DFT results

r2SCAN run on YTa7O19 [P-6c2] finished: formation energy per atom = -3.2 eV atom⁻¹
r2SCAN run on monoclinic Ba₄SI₃ [P2/c, monoclinic] finished: formation energy per atom = -1.8 eV atom⁻¹